First-principles data

When Au₂AsPO₆ (Cm) is calculated with HSE, the volume is 22 Å³ per atom.